Computed values

According to PBEsol, Ba3HfZrSnO9 (space group P3m1) has a lowest zone-centre optic mode frequency (negative when imaginary) of 88.86 cm⁻¹, an orientationally averaged electronic relative permittivity εr,∞ of 4.716, a long-wavelength index of refraction (isotropic average) of 2.172 and a Δn (ne − no) of -0.002.